| Crystal | Case | Theory | Remark | ΔE$_B$(In 3d) with respect to the pristine-film In average [eV] |
|---|---|---|---|---|
| amorphous phase of InGaZnO$_4$ (270 K/ps quench) | In atom (with a share of the trapped electrons; neighbours O at 2.08, 2.10 and 2.23 Å; nearest metal Zn at 2.66 Å; 1.57 Å from the defect) at an O vacancy holding one H (charge -1; as H on metal; the missing O was bonded to 1 In and 3 Zn; nearest metals In at 1.6 Å, In at 1.8 Å, Zn at 2.0 Å, Zn at 3.6 Å and In at 3.9 Å) | LAK ΔSCF on r2SCAN geometries | not checked against measurements; a learned potential made the glass; metals trap two of the electrons, and in HSE06 such forms are almost never as stable as charge +1; includes a lasting rearrangement of the glass; without the cell's charged background, about 0.2 eV higher per unit of positive charge | 0.41 |